{"formula": "WZ GaAs", "case": "(10-10) facet, thickness t = 3.4 Å", "xc": "HSE06@PBE", "electron affinity [eV]": 3.13, "measured": "GaAs (F-43m): electron affinity 4.07 eV (300 K)"}
{"formula": "As2 Ga3 Sb1", "sg": "No. 119", "case": "(100) facet, thickness t = 8.4 Å", "xc": "HSE06", "electron affinity [eV]": 3.74}
{"formula": "Ge1 Se1 Sn2 Te2", "sg": "No. 156", "case": "(11-20) facet, thickness t = 4.3 Å", "xc": "PBE", "electron affinity [eV]": 3.84}
{"formula": "Bi1 Sb2 Sc1 Se2 Te4", "case": "sheet", "xc": "LDA", "remark": "doubtful", "electron affinity [eV]": 4.90}